formula	system	theory	remark	result
freestanding (010)-oriented ZrO$_2$ thin film 6 cation layers thick, cut from the ferroelectric orthorhombic Pca2_1 phase	polar axis c, with 2 HF taken up on each face per 27 Å² cell	HSE06 on r²SCAN+rVV10 geometries	not checked against measurements	surface energy (mean of both faces, relative to the crystal and free HF at 0 K) -0.8 J/m²; energy relative to the bulk monoclinic (P21/c) phase and free HF at 0 K -168.7 meV per cation
freestanding (001)-oriented HfO$_2$ thin film 2 cation layers thick, cut from the ferroelectric orthorhombic Pca2_1 phase	polar axis c, with 1 × (OH⁻ added on the positive face and H⁺ added on the negative face) per 26 Å² cell	one-shot HSE06 on r²SCAN+rVV10 orbitals and geometries	not checked against measurements; it may have no barrier to the lower form; only metastable	surface energy (mean of both faces, relative to the crystal and free H2O at 0 K) 1.1 J/m²; energy relative to the bulk monoclinic (P21/c) phase and free H2O at 0 K 1010.3 meV per cation